DFT results

## (010)-oriented Cu2 Ge1 Hg1 S3 Te1 surface (Cm, monoclinic), film thickness 7.9 Å
rev-vdW-DF2 results
remark: doubtful: it includes the strain energy of another functional's geometry
γ_surf: 0.5 J m⁻²

## (0001)-oriented Ir2 Pt1 surface (P3̄m1, trigonal), film thickness 20.0 Å
rev-vdW-DF2 results
remark: doubtful: it includes the strain energy of another functional's geometry
γ_surf: 2.9 J m⁻²

## (100)-oriented S1 Se1 Te1 Zn3 surface (Imm2, orthorhombic), film thickness 4.0 Å
HSEsol results
remark: doubtful: it includes the strain energy of another functional's geometry
γ_surf: 0.3 J m⁻²

## Au4AgSn (C2/m), (010) surface, 13.2 Å film
mBEEF results
remark: doubtful: it includes the strain energy of another functional's geometry
γ_surf: 0.8 J m⁻²

## (110)-oriented Au1 Mo1 Ti2 surface (Fm3̄m, cubic), film thickness 8.9 Å
HSE06 hybrid DFT results
remark: doubtful: it includes the strain energy of another functional's geometry
γ_surf: 2.1 J m⁻²

## (100)-oriented Pt7 Ti1 surface (I4/mmm, tetragonal), film thickness 7.8 Å
SG4 results
remark: doubtful: it includes the strain energy of another functional's geometry
γ_surf: 2.5 J m⁻²

## (110)-oriented Ge2 In4 Sr3 surface (C2/m, monoclinic), film thickness 4.3 Å
r2SCAN meta-GGA results
γ_surf: 0.7 J m⁻²

## (100)-oriented Au4 Ce1 Zn2 surface (I4/mmm, tetragonal), film thickness 6.9 Å
DFT (PBEsol) results
γ_surf: 1.4 J m⁻²

## (100)-oriented Al1 Au1 surface (Pnma, orthorhombic), film thickness 6.2 Å
r2SCAN+SOC results
γ_surf: 1.2 J m⁻²

## BaZrP2 (R-3m), (11-20) surface, 5.9 Å film
vdW-DF-cx results
remark: doubtful: it includes the strain energy of another functional's geometry
γ_surf: 1.2 J m⁻²

## (100)-oriented Ir2 Sb1 Sn1 Sr1 surface (P4/nmm, tetragonal), film thickness 8.8 Å
r2SCAN+SOC results
remark: doubtful: it includes the strain energy of another functional's geometry
γ_surf: 0.9 J m⁻²

## NiBi2O6 (P42/mnm), (001) surface, 9.8 Å film
r2SCAN meta-GGA results
remark: doubtful
γ_surf: 1.4 J m⁻²